Calculated properties

Al2WNb3C2 [#156], neutral interstitial N (N_i), 32-atom supercell, referenced to the pure elements
functional: MACE-MPA-0 (machine-learned potential)
energy of formation: -1.05 eV

Ba2SnBi2 [P4/mbm], neutral Sn vacancy, 30-atom cell, from the pure elements
functional: PBEsol
energy of formation: 0.59 eV